DFT results

The band of the umbrella of CH3 bonded to Si (3 modes per cell) at the reacting site after the step O-H* + SiMe3(NMe2) → O-SiMe3* + HNMe2 on hydroxylated cubic bixbyite In2O3(111) at a bridging OH coverage of 3.4 per nm² (1.8 nm² cell) was studied in rev-vdW-DF2 (remark: not checked against measurements; the product may have lower forms), where its IIR per cell (E ⊥ surface) equals 15 km/mol.

Within r2SCAN+rVV10, the band of the rock of CH3 bonded to Si (the highest in wavenumber of 3 such; 2 modes per cell) at the reacting site after the step O-H* + O-SiMe2(NMe2)* → (O)2SiMe2* + HNMe2 (earlier: SiMe2(NMe2)2 binds at O-H and loses NMe2 as HNMe2) on a-SiO2 terminated by OH at an areal density of 4.1 nm⁻² (1.5 nm² cell) (remark: not checked against measurements; one small patch, and a learned potential made the glass; the product may have lower forms) is found to have an IIR per cell (E ⊥ surface) of 14 km/mol.